Simulation summary

* K2AlGaSe4 (I-4): DFT-r2SCAN ρ 3.543 g/cm³, average nearest-neighbor distance 2.614 Å, cell length a 7.245 Å, lattice constant c 8.765 Å, mean bond length at the Ga site for 4-fold coordination 2.419 Å, mean bond length at the Al site for 4-fold coordination 2.394 Å
* HfZr3Mo6Cr2 (R3m): DFT-r2SCAN ρ 9.027 g/cm³, average nearest-neighbor distance 2.763 Å, cell length a 5.321 Å, lattice constant c 25.48 Å, mean bond length at the Hf site for 16-fold coordination 3.127 Å, mean bond length at the Zr site for 16-fold coordination 3.132 Å
* Zn2Mg2Ba (Cmmm): DFT-r2SCAN ρ 4.051 g/cm³, average nearest-neighbor distance 2.856 Å, cell length a 4.079 Å, lattice parameter b 16.84 Å, lattice constant c 3.780 Å, average distance from the Mg site to its 6 nearest neighbors 2.881 Å
* SiGeC3 (Cm): DFT-HSE06 ρ 4.436 g/cm³, average nearest-neighbor distance 1.741 Å, cell length a 15.67 Å, lattice parameter b 3.051 Å, lattice constant c 4.461 Å, cell angle beta (conventional cell) 106.3 °
* Na3Ta2NbO9 (Cmmm): DFT-HSE06 ρ 6.054 g/cm³, average nearest-neighbor distance 2.126 Å, cell length a 5.569 Å, lattice parameter b 16.71 Å, lattice constant c 3.938 Å, average distance from the Na site to its 12 nearest neighbors 2.784 Å
* CdAsS2Br (C2/m): DFT-r2SCAN ρ 4.541 g/cm³, average nearest-neighbor distance 2.474 Å, cell length a 13.07 Å, lattice parameter b 3.767 Å, lattice constant c 9.850 Å, cell angle beta (conventional cell) 91.64 °
* SrCAs2 (R-3m): DFT-r2SCAN ρ 3.041 g/cm³, average nearest-neighbor distance 2.118 Å, cell length a 5.050 Å, lattice constant c 18.50 Å, mean distance between the As site and its first-shell neighbors 1.755 Å
* MoTi2Nb (Fm-3m): DFT-r2SCAN ρ 7.182 g/cm³, average nearest-neighbor distance 2.775 Å, cell length a 6.409 Å, average distance from the Ti site to its 8 nearest neighbors 2.775 Å
* GaCoPdTi (F-43m): DFT-r2SCAN ρ 8.476 g/cm³, average nearest-neighbor distance 2.621 Å, cell length a 6.053 Å, average distance from the Co site to its 8 nearest neighbors 2.621 Å
* AgCr4NiS8 (F-43m): DFT-PBEsol (remark: doubtful) ρ 4.537 g/cm³, average nearest-neighbor distance 2.284 Å, cell length a 9.739 Å, average distance from the S site to its 4 nearest neighbors 2.330 Å
* ZnSiBi2 (I-42d): DFT-r2SCAN ρ 6.941 g/cm³, average nearest-neighbor distance 2.705 Å, cell length a 6.283 Å, lattice constant c 12.40 Å, average distance from the Si site to its 4 nearest neighbors 2.702 Å
* Zr4Nb2B3C (C2): DFT-r2SCAN ρ 6.280 g/cm³, average nearest-neighbor distance 2.290 Å, cell length a 5.851 Å, lattice parameter b 9.915 Å, lattice constant c 5.837 Å, cell angle beta (conventional cell) 111.6 °
* Nb2LaSrO6 (I-42m): DFT-r2SCAN ρ 6.414 g/cm³, average nearest-neighbor distance 2.156 Å, cell length a 5.673 Å, lattice constant c 8.179 Å, average distance from the Nb site to its 6 nearest neighbors 2.040 Å
* Co3Sc2LuC6 (C2): DFT-r2SCAN ρ 6.628 g/cm³, average nearest-neighbor distance 1.781 Å, cell length a 7.984 Å, lattice parameter b 5.837 Å, lattice constant c 5.531 Å, cell angle beta (conventional cell) 93.09 °
* ZrLaC (Pmmn): DFT-r2SCAN ρ 5.938 g/cm³, average nearest-neighbor distance 2.394 Å, cell length a 3.532 Å, lattice parameter b 4.681 Å, lattice constant c 8.191 Å, average distance from the Zr site to its 4 nearest neighbors 2.324 Å
* TiSi4C5 (Cm): DFT-PBEsol ρ 3.381 g/cm³, average nearest-neighbor distance 1.751 Å, cell length a 9.864 Å, lattice parameter b 2.929 Å, lattice constant c 8.110 Å, cell angle beta (conventional cell) 112.6 °
* Zn2SnBe2Se5 (Imm2): DFT-HSE06 ρ 4.921 g/cm³, average nearest-neighbor distance 2.360 Å, cell length a 3.865 Å, lattice parameter b 21.91 Å, lattice constant c 5.279 Å, mean distance between the Se site and its first-shell neighbors 2.425 Å
* GaAuHf (F-43m), (001) plane strained biaxially by +2%: DFT-r2SCAN ρ 12.12 g/cm³, average nearest-neighbor distance 2.707 Å, minimum first-shell coordination distance d_min of Hf 2.707 Å, maximum first-shell Hf–neighbour separation r_max 2.707 Å, strain along the (001) plane normal -2.236 %
* NbIrP (P-62m): DFT-PBEsol ρ 12.26 g/cm³, average nearest-neighbor distance 2.384 Å, cell length a 6.193 Å, lattice constant c 3.867 Å, average distance from the Nb site to its 15 nearest neighbors 2.915 Å
* MgHg2PbTeS3 (P1): DFT-PBEsol ρ 6.461 g/cm³, average nearest-neighbor distance 2.538 Å, cell length a 5.995 Å, lattice parameter b 6.003 Å, lattice constant c 7.036 Å, mean bond length at the Te site for 4-fold coordination 2.861 Å
* YSbSe (I4/mmm): DFT-PBEsol ρ 6.522 g/cm³, average nearest-neighbor distance 2.887 Å, cell length a 4.090 Å, lattice constant c 17.63 Å, average distance from the Y site to its 9 nearest neighbors 3.121 Å
* W5Nb3 (Im-3m): DFT-r2SCAN ρ 15.02 g/cm³, average nearest-neighbor distance 2.781 Å, cell length a 6.422 Å, average distance from the Nb site to its 8 nearest neighbors 2.781 Å
* SnIn2ZnSb4 (I-42m): DFT-r2SCAN ρ 5.603 g/cm³, average nearest-neighbor distance 2.725 Å, cell length a 6.431 Å, lattice constant c 12.91 Å, average distance from the Sb site to its 4 nearest neighbors 2.790 Å
* AgLa2Mg (Fm-3m): DFT-r2SCAN ρ 5.730 g/cm³, average nearest-neighbor distance 3.379 Å, cell length a 7.804 Å, average distance from the La site to its 8 nearest neighbors 3.379 Å
* CdCu2SiO4 (C2/m): DFT-r2SCAN ρ 5.934 g/cm³, average nearest-neighbor distance 1.859 Å, cell length a 11.36 Å, lattice parameter b 2.877 Å, lattice constant c 5.723 Å, cell angle beta (conventional cell) 96.94 °
* LiCuS (P-6m2): DFT-r2SCAN ρ 3.666 g/cm³, average nearest-neighbor distance 2.426 Å, cell length a 3.816 Å, lattice constant c 3.684 Å, average distance from the Li site to its 12 nearest neighbors 2.872 Å
* Sn2AuSrSi (I4mm): DFT-r2SCAN ρ 7.441 g/cm³, average nearest-neighbor distance 2.799 Å, cell length a 4.770 Å, lattice constant c 10.79 Å, mean distance between the Au site and its first-shell neighbors 2.411 Å
* AuCa2 (I4/mmm): DFT-r2SCAN ρ 5.207 g/cm³, average nearest-neighbor distance 3.109 Å, cell length a 3.665 Å, lattice constant c 13.16 Å, average distance from the Au site to its 8 nearest neighbors 3.109 Å
* SnInNaO4 (I-4): DFT-r2SCAN ρ 4.202 g/cm³, average nearest-neighbor distance 2.025 Å, cell length a 5.251 Å, lattice constant c 9.188 Å, average distance from the Sn site to its 4 nearest neighbors 1.957 Å
* Sc4CaSrO8 (F-43m), (110) plane strained biaxially by +2.25%: DFT-HSE06 ρ 3.675 g/cm³, average nearest-neighbor distance 2.160 Å, minimum first-shell coordination distance d_min of Sr 2.318 Å, maximum first-shell Sr–neighbour separation r_max 2.337 Å, strain along the (110) plane normal -1.857 %
* SnRhV (F-43m): DFT-r2SCAN ρ 8.295 g/cm³, average nearest-neighbor distance 2.607 Å, cell length a 6.021 Å, average distance from the V site to its 4 nearest neighbors 2.607 Å
* InZrY2N (P4/mmm): DFT-r2SCAN ρ 6.335 g/cm³, average nearest-neighbor distance 2.523 Å, cell length a 4.808 Å, lattice constant c 4.511 Å, average distance from the Zr site to its 2 nearest neighbors 2.256 Å